crystal; space group; case; functional; result
TlTaS₂; P6₃/mmc; -; r²SCAN; "least plasma energy over polarisations 2.80 eV; share of sunlight that a flat surface absorbs 56 %; transmittance of daylight through a film 200 nm thick 1 %"
ScHfN₂; R3̄m; -; r²SCAN; "least plasma energy over polarisations 6.77 eV; share of sunlight that a flat surface absorbs 24 %; plasmonic quality −ε1/ε2 at 633 nm 6.94; reflectance at 633 nm 90 %; transmittance of daylight through a film 10 nm thick 90 %; contrast of the reflectance between polarisations at 633 nm 2 points"
Dy₃Sc₂S₆; C2/m; -; r²SCAN; "least plasma energy over polarisations 3.82 eV; share of sunlight that a flat surface absorbs 52 %; transmittance of daylight through a film 200 nm thick 6 %; ratio of the second-greatest to the greatest of the three principal plasma energies 0.88"
Ca2Mg17; R-3m; wavelength: 350, thickness: 10; GGA-PBEsol; "least plasma energy over polarisations 4.24 eV; ratio of the second-greatest to the greatest of the three principal plasma energies 0.92; reflectance at 350 nm 83 %; plasmonic quality −ε1/ε2 at 350 nm 3.36; lightness L* 94; redness a* 0.00"
Na₈PdBi₇Sb₂; Pm; wavelength: 633, thickness: 10; r²SCAN; "least plasma energy over polarisations 0.69 eV; ratio of the second-greatest to the greatest of the three principal plasma energies 0.87; width of the clear window above the lowest plasmon 0.00 eV; reflectance at 633 nm 66 %; plasmonic quality −ε1/ε2 at 633 nm 2.25; lightness L* 84"
BaCdSb₂; I4/mmm; -; r²SCAN; "least plasma energy over polarisations 0.31 eV; share of sunlight that a flat surface absorbs 55 %; plasmonic quality −ε1/ε2 at 350 nm 0.00; reflectance at 350 nm 48 %; transmittance of daylight through a film 10 nm thick 47 %; contrast of the reflectance between polarisations at 350 nm 1 points"
LiMo₂S₄; I4₁22; wavelength: 633, thickness: 10; r²SCAN; "least plasma energy over polarisations 0.83 eV; ratio of the second-greatest to the greatest of the three principal plasma energies 1; reflectance at 633 nm 34 %; plasmonic quality −ε1/ε2 at 633 nm 0.00; lightness L* 63; redness a* 1"
Hg₃TaF₆; P3̄1m; -; r²SCAN; "least plasma energy over polarisations 0.07 eV; share of sunlight that a flat surface absorbs 35 %"
thorium dicarbide; I4/mmm; -; r²SCAN; "least plasma energy over polarisations 6.30 eV; share of sunlight that a flat surface absorbs 20 %; plasmonic quality −ε1/ε2 at 633 nm 6.49; reflectance at 633 nm 91 %; transmittance of daylight through a film 10 nm thick 76 %"
Mg₂Pd; Pnma; wavelength: 633, thickness: 10; GGA-PBE; "least plasma energy over polarisations 5.81 eV; reflectance at 633 nm 82 %; plasmonic quality −ε1/ε2 at 633 nm 2.17; lightness L* 89; redness a* 2; yellowness b* 14"
Li3Hg; P63/mmc; wavelength: 300, thickness: 10; GGA-PBE; "least plasma energy over polarisations 5.40 eV; reflectance at 300 nm 64 %; plasmonic quality −ε1/ε2 at 300 nm 1.55; lightness L* 94; redness a* 1; yellowness b* -2"
Ac2AsTe; P63/mmc; wavelength: 633, thickness: 200; GGA-PBEsol; "least plasma energy over polarisations 1.64 eV; reflectance at 633 nm 30 %; plasmonic quality −ε1/ε2 at 633 nm 0.00; lightness L* 61; redness a* 5; yellowness b* -1"
Li₂Ba₃Au₄; I4/mmm; -; r²SCAN; "least plasma energy over polarisations 3.59 eV; share of sunlight that a flat surface absorbs 39 %; plasmonic quality −ε1/ε2 at 633 nm 1.20; reflectance at 633 nm 64 %; share of daylight that a film 10 nm thick passes 64 %"
KCu₄S₃; P4/mmm; -; r²SCAN; "least plasma energy over polarisations 1.23 eV; share of sunlight that a flat surface absorbs 75 %; ratio of the second-greatest to the greatest of the three principal plasma energies 1"
NaAu₄Hg; F4̄3m; wavelength: 633, thickness: 10; r²SCAN; "least plasma energy over polarisations 4.35 eV; reflectance at 633 nm 64 %; plasmonic quality −ε1/ε2 at 633 nm 0.32; lightness L* 82; redness a* 2; yellowness b* 3"
Dy2Sc2S5; C2/m; -; r²SCAN; "least plasma energy over polarisations 3.28 eV; share of sunlight that a flat surface absorbs 60 %; transmittance of daylight through a film 200 nm thick 17 %; ratio of the second-greatest to the greatest of the three principal plasma energies 0.76"